Computed values

| compound | method | remark | BSE absorption cross-section at the first O K-edge peak [Mb] |
|---|---|---|---|
| orthorhombic perovskite KNbO3 | the Bethe-Salpeter equation for an X-ray absorption spectrum (on r2SCAN's bands) | at one of O's 2 sites | 1.58 |